Computed values

Task: estimate the harmonic transition-state theory on RPBE//rev-vdW-DF2 result for formation of cyclo[C(CH2CH3)CH2CH2CH2CHCH]* and H* from cyclo[C(CH2CH3)CH2CH2CH2CH2CH]* on the Ru(10-15) facet.
Answer: log10 kf(200 °C) in s⁻¹ 12.8, log10 kf(300 °C) in s⁻¹ 12.9, log10 kf(400 °C) in s⁻¹ 12.9, log₁₀(k_−1/s⁻¹), reverse step, per site with θ = 1 for each reacting adsorbate, T = 300 °C 7.0 and log₁₀ of the surface reaction probability per collision from the gas phase at 300 °C -2.2

Task: estimate the harmonic transition-state theory on RPBE//rev-vdW-DF2 result for the reaction IrCp(CO)2* → IrCp(CO)* + CO* on Ir(111).
Answer: log10 kf(200 °C) in s⁻¹ 13.0, log10 kf(300 °C) in s⁻¹ 13.1, log10 kf(400 °C) in s⁻¹ 13.1, log₁₀(k_−1/s⁻¹), reverse step, per site with θ = 1 for each reacting adsorbate, T = 300 °C 4.3 and log₁₀ of the surface reaction probability per collision from the gas phase at 300 °C 0.0

Q: What does harmonic transition-state theory on optB88-vdW//rev-vdW-DF2 give for the dissociation of adsorbed MoO2Br2 into adsorbed MoOBr2 and O on H-precovered Mo(110) (5.3 H atoms per nm²) (supercell area of 1.12 nm²) (remark: the same calculation in rev-vdW-DF2 missed its lab check on clean surfaces' barriers; it may split as it lands; the barrier may be too high, as the path starts above the reactants' lowest state; may be too fast, as any rise to the separated fragments isn't counted)?
A: The log10 kf(200 °C) in s⁻¹ is 6.5, the log10 kf(300 °C) in s⁻¹ is 7.7 and the log10 kf(400 °C) in s⁻¹ is 8.4.

Task: estimate the harmonic transition-state theory on RPBE//rev-vdW-DF2 result for the reaction Rh(hfac)* → Rh* + hfac* on Rh(111) (hfac: hexafluoroacetylacetonate).
Answer: log10 kf(200 °C) in s⁻¹ 6.4, log10 kf(300 °C) in s⁻¹ 7.4, log10 kf(400 °C) in s⁻¹ 8.1 and log₁₀(k_−1/s⁻¹), reverse step, per site with θ = 1 for each reacting adsorbate, T = 300 °C 9.6